First-principles data

Task: estimate the r2SCAN-D4//ωB97X-D3(BJ) result for gaseous RuOCl2(CO)2 (remark: spin-contaminated; a ground state's spin is unsure).
Answer: singlet–triplet gap (ET − ES) 0.9 kJ/mol

Q: What does r2SCAN+rVV10 give for the initially clean β-Si3N4(10-10) surface after adsorption of 0.8 HBr molecules per nm² (in-plane supercell area: 1.32 nm2) (remark: a rebuilt layer, which a real surface needn't reach)?
A: The ΔE_vac vs. the unmodified surface (referenced to the potential deep in the slab) is -0.16 eV.